Simulation summary

rev-vdW-DF2 predicts that an ordered monolayer of the thiol C18H38S (R-SH → RS* + ½ H2, R = octadecyl) on bare Au(111) (3.92 molecules per nm², 2 per cell) (remark: without the metal adatoms that real thiolates bind; without the herringbone reconstruction) has a no. of gauche bonds in tails of 0 per cell, an average number of bonds anchoring the adsorbate to the surface of 2 per molecule and a mean S_ads–Au_surf bond length of 2.47 angstrom.